Calculated properties

1. ZnSnSe$_{2}$ [P4mm, #99], P = 2 GPa: r2SCAN+D3(BJ)-ATM density of states within about 0.4 eV of the Fermi level 0.211 states/eV per atom
2. ZrTi2FeNi2 [P21/m], +2% biaxial strain in the (001) plane, other dimensions held: DFT-PBEsol density of states within about 0.4 eV of the Fermi level 0.801 states/eV per atom, energy relative to the unstrained cell 11.53 meV/atom, mean in-plane stress, positive in tension 6.662 GPa
3. HfTi3AlN3 [P-6m2], +2% uniaxial strain along [11-20], other dimensions held: rSCAN density of states within about 0.4 eV of the Fermi level 0.290 states/eV per atom
4. Fe$_{2}$CaS$_{4}$ [I4$_{1}$/amd, #141], P = 9 GPa: revPBE (remark: doubtful: the average over energy may be far from the value at the Fermi level itself, and can even change the other way) density of states within about 0.4 eV of the Fermi level 0.518 states/eV per atom
5. Ti$_{4}$MnMgO$_{8}$ [F$\bar{4}$3m, #216]: DFT-PBEsol density of states within about 0.4 eV of the Fermi level 0.502 states/eV per atom, spin polarisation near the Fermi level -16.02 %, largest spin moment on one atom 3.963 μB
6. NiFeZnO$_{4}$ [Imma, #74]: DFT-PBE density of states within about 0.4 eV of the Fermi level 0.441 states/eV per atom, largest spin moment on one atom 1.299 μB
7. AuCuSn2 [Imm2], +2% biaxial strain in the (010) plane: rev-vdW-DF2 density of states within about 0.4 eV of the Fermi level 0.360 states/eV per atom
8. Co$_{5}$CuO$_{6}$ [P3m1, #156], P = 8 GPa: DFT-PBE density of states within about 0.4 eV of the Fermi level 0.980 states/eV per atom, spin polarisation near the Fermi level -35.72 %, largest spin moment on one atom 2.383 μB